Calculated properties

## rhombohedral CuGaO6Si2 [R3, #146]
DFT (LDA) results
mean electron effective mass: 0.38 m_e

## GeSe2 [P41212]
DFT (LDA) results
mean electron effective mass: 0.57 m_e

## hexagonal AsBaRb [P-62m, #189]
DFT-HSE06 results
mean electron effective mass: 0.19 m_e

## C2Cl4N3P [Cmcm], at 1 GPa
DFT (LDA) results
mean electron effective mass: 3.09 m_e

## trigonal Br6Ni2Pb [P-31m, #162]
rVV10 results
remark: doubtful
mean electron effective mass: 1.46 m_e

## tetragonal AlGaS4Sr [P4/nbm, #125]
DFT-PBEsol results
mean electron effective mass: 0.37 m_e

## hexagonal La2O3 [P-3m1], +1.2% shear strain between [0001] and [1-100]
DFT-PBEsol results
remark: doubtful
mean electron effective mass: 1.28 m_e

## rhombohedral Pb4Se3SnTe2 [R-3m, #166]
DFT-r2SCAN results
remark: doubtful
mean electron effective mass: 0.15 m_e

## tetragonal Br2Li4O [I4/mmm, #139], +1% isotropic strain within the (110) plane
AM05 results
mean electron effective mass: 0.41 m_e

## monoclinic C4H10F4PbS2 [P21/c, #14]
r²SCAN+D3(BJ) results
remark: doubtful: the result may have an error that comes from the set-up or the analysis
mean electron effective mass: 6.11 m_e

## triclinic C14H6Mn2O6 [P-1, #2], at 3 GPa
LDA+U results
remark: doubtful
mean electron effective mass: 5.54 m_e

## cubic BaHfO6Pb2 [F-43m, #216]
DFT-PBEsol results
mean electron effective mass: 0.36 m_e

## Sr2AlNbO6 [Fm-3m]
DFT (LDA) results
mean electron effective mass: 0.85 m_e

## ZrTeBrI [R3m]
DFT (LDA) results
mean electron effective mass: 0.67 m_e

## orthorhombic Ge2H6O2Se [Cmcm, #63], fixed Ge2H6O2S cell
r²SCAN+D3(BJ) results
remark: doubtful
mean electron effective mass: 0.85 m_e

## monoclinic AgO5PZr [C2/c, #15]
DFT-PBEsol results
mean electron effective mass: 0.55 m_e

## tetragonal ordered Sr0.5Ca0.5HfO3 [P4/mmm, #123], fixed SrPbHf2O6 cell
DFT-PBEsol results
mean electron effective mass: 0.49 m_e

## Sn2SeTe [Cm], on the lattice of Pb2SeTe
rev-vdW-DF2 results
mean electron effective mass: 0.22 m_e

## tetragonal ordered Cs0.5Rb0.5F2 [I41/amd, #141]
r²SCAN+SOC results
remark: doubtful
mean electron effective mass: 3.84 m_e

## tetragonal CaH6IrNa [P4/nmm, #129]
DFT-r2SCAN results
mean electron effective mass: 0.54 m_e

## monoclinic Ge2I6Sr [C2/m, #12], under biaxial strain of +2% in the (001) plane, other dimensions fixed
rev-vdW-DF2 results
mean electron effective mass: 0.50 m_e

## orthorhombic Pb2S2SeZn [Cmc21, #36], -1% isotropic strain within the (001) plane
DFT-PBEsol results
mean electron effective mass: 0.36 m_e

## Y6IrO12 [R-3], +4.5% uniaxial strain along [0001]
DFT-r2SCAN results
remark: doubtful
mean electron effective mass: 2.19 m_e

## monoclinic indium germanate
DFT-r2SCAN results
mean electron effective mass: 0.26 m_e

## orthorhombic MgNiO2 [Pmmm, #47]
DFT-r2SCAN results
mean electron effective mass: 1.16 m_e

## tetragonal GePb4S5 [I4, #79]
GLLB-SC results
mean electron effective mass: 0.27 m_e

## orthorhombic CaMgO10Ti4 [Amm2, #38], uniaxial [001] strain of +1%
DFT-HSE06 results
remark: doubtful
mean electron effective mass: 1.28 m_e

## rhombohedral Ag4Cl5Cu [R3m, #160], +1.6% isotropic strain within the (0001) plane
GFN1-xTB (tight binding) results
mean electron effective mass: 0.81 m_e

## monoclinic BiCsKLaS4 [P2/m, #10]
mBEEF results
remark: doubtful
mean electron effective mass: 0.52 m_e

## monoclinic Cl6InTl [C2, #5], under biaxial strain of -3.6% in the (001) plane, other dimensions fixed
PBEsol+D3(BJ) results
mean electron effective mass: 0.86 m_e

## monoclinic HfO5PbSi [C2/c, #15], +0.75% isotropic strain within the (100) plane
DFT-PBEsol results
remark: doubtful
mean electron effective mass: 1.39 m_e

## orthorhombic F (fluorine) [Fmmm, #69], at 2 GPa
r²SCAN+D3(BJ) results
mean electron effective mass: 1.28 m_e